Computed values

crystal; symmetry; system; theory; remark; result
Co₄MoTa; P3̄m1, #164; -; r2SCAN meta-GGA; -; average volume per atom 12.6 Å³/atom
Zr4CrN5; R-3m; -; PET-OMat-S (machine-learned potential); -; wavenumber of the lowest-lying optical phonon at the Brillouin zone centre (negative if imaginary) 100.2 cm⁻¹
Pb₃SeTe₂; P3̄m1, #164; -; r2SCAN meta-GGA; doubtful: it includes the strain energy of another functional's geometry; E_f -0.56 eV per atom
AlBiB₂O₆; C2, #5; [100]–[010] shear strain: +2.25%; PBE0@PBE; -; calculated band-gap energy 6.35 eV